SiH3N(CH3)2 on the Si-terminated tetragonal WSi2(112) surface at an initial W coverage of 18.5 atoms/nm², A = 1.24 nm² | rev-vdW-DF2 (remark: a pose with a barely broken bond is lower; an adsorbed state may be short-lived; it may split as it lands; the layer is metastable) | shortest adsorbate-to-substrate N–W bond distance 2.26 Å | shortest adsorbate-to-substrate Si–W bond distance 2.53 Å | shortest adsorbate-to-substrate H–W bond distance 1.82 Å | longest C–N bond in the adsorbed species 1.48 Å | N-Si bond length of the adsorbed species 1.87 Å | longest Si–H bond in the adsorbed species 1.81 Å